DFT results

Within HISS, Zn4S2SeTe (Pm) (-1.6% biaxial strain in the (001) plane) is found to have a calculated direct gap Eg,dir of 1.990 eV. Within WC, ordered PbCd2S0.5Se2.5 (P3m1, no. 156) is found to have a calculated direct gap Eg,dir of 0.941 eV.